Simulation summary

## PbMn₂Cl₆ (P-31m), (11-20) face, 6.4-Å-thick slab
r²SCAN+rVV10 results
remark: doubtful: it includes the strain energy of another functional's geometry
surface energy: 0.31 J/m²

## MgCd2Hg2S5 (I-4m2), (100) surface, 8.3 Å film
DFT-LDA results
remark: doubtful: it includes the strain energy of another functional's geometry
surface energy: 0.55 J/m²

## RbNaCdO₂ (C2/c), (001) face, 7.2-Å-thick slab
DFT (r2SCAN) results
surface energy: 0.56 J/m²

## RbScTe2 (R-3m), (11-20) surface, 10.6 Å film
HISS results
remark: doubtful: it includes the strain energy of another functional's geometry
surface energy: 0.41 J/m²

## Sc₂MnFeCGe₂ (Cm), (010) face, 7.3-Å-thick slab
BLYP results
remark: doubtful: it includes the strain energy of another functional's geometry
surface energy: 1.57 J/m²

## Cs₂VF₄ (I4/mmm), (100) face, 10.6-Å-thick slab
hybrid DFT (HSE06) results
remark: not the ground state
surface energy: 0.35 J/m²

## Ru₂PtAl₃ (P4/mmm), (101) face, 5.7-Å-thick slab
DFT (PBEsol) results
surface energy: 2.68 J/m²

## ScNiP (Pnma), (010) surface, 7.4 Å film
DFT (r2SCAN) results
surface energy: 2.05 J/m²

## Rb₂Li₂PbO₄ (C2/m), (010) face, 5.1-Å-thick slab
DFT (PBEsol) results
surface energy: 1.01 J/m²

## ZrNi₂Si₂ (I4/mmm), (100) face, 11.2-Å-thick slab
DFT (PBEsol) results
surface energy: 2.52 J/m²

## RhPd₄Zn₅ (P4/mmm), (101) face, 8.9-Å-thick slab
DFT (PBEsol) results
surface energy: 1.95 J/m²

## Y₆AuAg₅ (P2/m), (001) face, 22.8-Å-thick slab
DFT (PBEsol) results
surface energy: 1.14 J/m²